Calculated properties

Compound & Space group & Theory & Real part of the dielectric constant at a wavelength of 633 nm & Imaginary part of the dielectric function at 633 nm \\
\hline
Ca2MgPt2Al3 & Cm, no. 8 & DFT (r2SCAN) & -7.2 & 9.6 \\
Zr6C2O & Pnnm, no. 58 & DFT (r2SCAN) & -0.15 & 14 \\
Ga3Sn4 & C2/m, no. 12 & DFT (r2SCAN) & -45 & 16 \\
Mg6InSn5 & Immm, no. 71 & DFT (r2SCAN) & -4.1 & 18 \\
Mg3Au4In7 & C2/m & DFT (r2SCAN) & -27 & 23 \\
fcc lanthanum & Fm-3m, no. 225 & DFT (r2SCAN) & -12 & 22 \\
MgNiP & P4/nmm & DFT (r2SCAN) & 5.0 & 3.7 \\
Ru6ZnP4 & P-6m2 & DFT (r2SCAN) & 5.9 & 26 \\
Y3Cu4Ge4 & Immm, no. 71 & DFT (r2SCAN) & 0.18 & 12 \\
antiperovskite Tb3AlC & - & DFT (r2SCAN) & 12 & 18 \\
SrAg3In2 & P6_3/mmc, no. 194 & DFT (r2SCAN) & -8.2 & 18 \\
Cu8Zn & I4/mmm & DFT (r2SCAN) & -12 & 4.9 \\